DFT results

the Rh vacancy on Si-terminated MnP-type RhSi(011), ideal cut, lowest-energy termination; PBEsol + transition-state theory with r²SCAN vibrations (remark: the same calculation in r2SCAN missed its lab check on pure metals' adatoms; a lower path may exist); decimal logarithm of the defect diffusivity in cm²/s for surface migration across [100] at 300 °C -19.4; base-10 logarithm of the surface mass-transport coefficient δD in cm³ s⁻¹ across [100] at 100 °C, stoichiometric material -56.8; base-10 logarithm of the surface mass-transport coefficient δD in cm³ s⁻¹ across [100] at 300 °C, stoichiometric material -39.7; base-10 logarithm of the surface mass-transport coefficient δD in cm³ s⁻¹ across [100] at 400 °C, stoichiometric material -35.0
[Cu(H₂O)₄]⁺(aq) + NH₂OH(aq) ⇌ [Cu(NH₂OH)(H₂O)₃]⁺(aq) + H₂O, ligand, in any protonation state: hydroxylamine; ωB97M-V/SMD//B3LYP-D4 with 12 explicit outer waters (remark: this method missed its lab check; the method's mean absolute error on like measurements is 1.8 log units); log K for binding at 25 °C 5.3; standard-state reaction Gibbs free energy (25 °C) -30.2 kJ/mol
amorphous In-Ga-Zn oxide (In:Ga:Zn = 2:1:3), Ga atom (with a share of the trapped electrons; neighbours O at 1.88, 1.94, 1.95 and 2.14 Å; nearest metal In at 2.80 Å; 1.66 Å from the defect) at an O vacancy (charge 0; the missing O was bonded to 1 In, 1 Ga and 2 Zn; nearest metals Ga at 1.7 Å, In at 1.9 Å, Zn at 2.0 Å, Zn at 2.6 Å and Ga at 2.8 Å); DFT (r2SCAN) (remark: such values missed their lab check; a learned potential made the glass; it may ionize in a larger cell); ⁷¹Ga QCC (C_Q) -12.0 MHz; asymmetry parameter η of the electric field gradient tensor 0.53
gas-phase ion-pair formation e⁻ + InBr3(PMe3) → InBr2(PMe3)⁺ + Br⁻ + e⁻; r²SCAN-D4//ωB97X-D3(BJ) (remark: not checked against measurements); thermodynamic energy threshold E_thr at 0 K 6.41 eV
Ni₂SnP (nickel tin phosphide) [Pnma], r2SCAN-optimized geometry with lattice parameters b < c < a; LAK + Boltzmann transport with a constant mean free path (remark: not checked against measurements); orbital contribution to the transverse MR ratio (3-axis avg., B·λ = 100 T·nm) 2.7 %; orbital contribution to the transverse MR ratio (3-axis avg., B·λ = 1000 T·nm) 43 %; relative resistivity change from orbital motion in a longitudinal magnetic field, averaged over three axes at Bℓ = 100 T nm 1.2 %; relative resistivity change from orbital motion in a longitudinal magnetic field, averaged over three axes at Bℓ = 1000 T nm 14 %
amorphous SiO₂ film surface with an areal OH density of 4.1/nm², reaction [C7H17NO2Si]H* + MoCl5 → [C7H17NO2Si]MoCl4* + HCl at a full inhibitor layer of (3-aminopropyl)triethoxysilane (bound by APTES + H* → SiC7H18NO2* + C2H6O; 1.4 per nm²), lateral cell area: 1.45 nm²; optB88-vdW//r²SCAN+rVV10 (remark: not checked against measurements; one patch of a glass that a learned potential made; the separated products may be too high; the slab has a lower form); reaction energy to the fully separated products, referenced to the separated reactants -0.42 eV
β-silicon carbide, Pd atom occupying a C lattice site; r²SCAN with HSE06 band edges; most positive stable charge state 2 e; lowest stable charge state 0.00 e
bare Ru(0001), pentanenitrile adsorbed, 1.01 nm² cell; r²SCAN+rVV10; energy change on adsorption of the intact molecule (negative if bound) -2.47 eV
amorphous InGaZnO_x (In/Ga/Zn molar ratio 10/1/1), O atom (neighbours Zn at 2.02 Å (which has 4 O), In at 2.15 Å (5 O), In at 2.17 Å (5 O), In at 2.22 Å (6 O); H at 2.26 Å; 2.26 Å from the defect) at interstitial H (charge -1; as H on metal; nearest metals In at 1.7 Å, In at 2.2 Å, Zn at 2.3 Å, Zn at 3.4 Å and In at 3.5 Å); HSE06 ΔSCF on r²SCAN geometries (remark: not checked against measurements; a learned potential made the glass; usually not the lowest form at this charge; includes a lasting rearrangement of the glass; without the cell's charged background, about 0.2 eV higher per unit of positive charge); O 1s binding energy relative to the average for oxygen in the defect-free film 0.52 eV
an interstitial O2 molecule in amorphous In-Ga-Zn oxide (In:Ga:Zn = 1:1:2), at a site beside a void where it rests at charge 0 as a triplet O2 molecule, with O bonded to no metal, and O bonded to no metal, Fermi level at the conduction band minimum, against O2 gas; DD-PBE0 (remark: a learned potential made the glass; not checked against measurements, and a related check on crystals missed; without dispersion; one site in one model); formation energy at charge 0 0.72 eV
the gas-phase dissociative ionization e⁻ + IrCl(CO)2 → Ir(CO)2⁺ + Cl + 2 e⁻; r²SCAN-D4//ωB97X-D3(BJ) (remark: not checked against measurements; a ground state's spin is unsure); thermodynamic energy threshold E_thr at 0 K 12.69 eV
amorphous InGaZnO4, O atom (bonded to 1 Ga and 3 Zn; 3.43 Å from the defect) at interstitial H (charge -1; as H on metal; nearest metals Zn at 1.8 Å, In at 1.8 Å, In at 2.6 Å, In at 3.2 Å and Ga at 3.3 Å); LAK on r²SCAN geometries (remark: such values missed their lab check; a learned potential made the glass; usually not the lowest form at this charge; includes a lasting rearrangement of the glass); ¹⁷O C_Q -3.16 MHz
monoclinic zirconia, Auᵢ migration, path: the lowest for long-range travel within one plane, charge +3; DFT (PBEsol) (remark: a rival form or path lies close; not checked against measurements); lowest eigenvalue of the saddle-point elastic dipole tensor relative to the orientation-averaged ground state (positive for lattice expansion) 4.1 eV; intermediate principal component of the activation elastic dipole, saddle point minus orientation-averaged ground state (positive if it expands the crystal) 16.9 eV; ΔP_max, largest principal elastic dipole of the transition state after subtracting the orientation-averaged ground-state dipole (positive for dilatation of the crystal) 37.2 eV
reaction GeBr₂I₂(g) → GeBrI₂(g) + Br(g); ωB97M-V//ωB97X-D3(BJ) (remark: not checked against measurements); 0 K bond dissociation energy 2.88 eV
gas-phase reaction SiI3CH2CHCH2 → CH2CHCH2 + SiI3; optB88-vdW//PBE0-D3(BJ) (remark: not checked against measurements); ΔrH(298 K) 248.9 kJ/mol
WF6 adsorbed on hydroxylated α-Al2O3(0001), with 15.3 bridging OH per nm², coverage 0.73 per nm², intact; r²SCAN+rVV10 (remark: a bond of the surface opens); shortest W-O bond length between adsorbate and surface 1.96 Å; shortest O-H···F hydrogen bond length, from surface H to acceptor F 1.78 Å; largest W-F bond length change upon adsorption 0.089 Å